Computed values

Cu2NBr in #5 by TPSS (remark: doubtful: it includes the strain energy of another functional's geometry) => energy of formation 0.41 eV per atom
NiCoBr4, ultrathin sheet, under an in-plane biaxial strain of +2.25% by r²SCAN => ionization potential 6.94 eV
ordered RbCaAs0.5Sb0.5 in #99, +1.5% biaxial strain in (001), no Poisson relaxation by GGA-PBEsol => mean distance to the nearest neighbour 3.223 Å, shortest distance from Ca to its first shell of neighbours 2.978 Å, longest distance from Ca to its first shell of neighbours 3.135 Å
Ni3CoSi8 in #65, uniaxially strained by -1.5% along [001] by GFN1-xTB (tight binding) => volume 14.5 Å³ per atom